[r²SCAN] Ga3Ge2 (Cmce): average volume per atom = 21 Å³ per atom
[HSE06+D3] PtN2O7 (P-1): average volume per atom = 13 Å³ per atom
[r²SCAN] MgZrIrAl (F-43m): average volume per atom = 17 Å³ per atom
[r2SCAN+rVV10] YPtTiTe5 (C2/m): average volume per atom = 28 Å³ per atom